At the r²SCAN level, Cu₄LaSb₃ (space group P4/mmm) shows a states at Fermi level with spin-orbit coupling of 0.19 per eV per atom. At the r²SCAN level, filled skutterudite NdRu₄Sb₁₂ shows a states at Fermi level with spin-orbit coupling of 0.48 per eV per atom. According to r²SCAN, Ge₃Pt₂Rh (space group R3̄c) has a states at Fermi level with spin-orbit coupling of 0.40 per eV per atom. At the r²SCAN level, PPd₅Sn (space group P4/mmm) shows a states at Fermi level with spin-orbit coupling of 0.43 per eV per atom. According to r²SCAN, F₆NaPu₂ (space group I4/mmm) has a states at Fermi level with spin-orbit coupling of 0.81 per eV per atom. According to r²SCAN, Hf₂MnPd₉ (space group P4/mmm) has a states at Fermi level with spin-orbit coupling of 0.31 per eV per atom. According to r²SCAN, Au₄Ga₂Mg₃ (space group C2/m) has a states at Fermi level with spin-orbit coupling of 0.27 per eV per atom. At the r²SCAN level, CuPd₂Pt₄ (space group C2/m) shows a states at Fermi level with spin-orbit coupling of 1.20 per eV per atom. According to r²SCAN+rVV10, Cr₂SiTe₆Tl₂ (space group C2/m) has a states at Fermi level with spin-orbit coupling of 0.21 per eV per atom. According to r²SCAN, Ca2Pd5Bi (space group I4mm) has a states at Fermi level with spin-orbit coupling of 0.53 per eV per atom. At the r²SCAN level, Ir₇PtRh₂ (space group P1̄) shows a states at Fermi level with spin-orbit coupling of 1.04 per eV per atom and a cohesive energy with spin-orbit coupling of 6.04 eV/atom. At the r²SCAN level, AlGeLaPt (space group Cmcm) shows a states at Fermi level with spin-orbit coupling of 0.59 per eV per atom. According to r²SCAN, Ag3IrCl6F2 (space group C2/m) has a states at Fermi level with spin-orbit coupling of 0.59 per eV per atom. At the r²SCAN level, Ni₄Pd₃Pt₂ (space group C2/m) shows a states at Fermi level with spin-orbit coupling of 0.89 per eV per atom. According to r²SCAN, FePtRh₂ (space group I4̄m2) has a states at Fermi level with spin-orbit coupling of 0.93 per eV per atom and a cohesive energy with spin-orbit coupling of 5.24 eV/atom. According to r²SCAN, Mg9In2Sn (space group P4/mmm) has a states at Fermi level with spin-orbit coupling of 0.39 per eV per atom.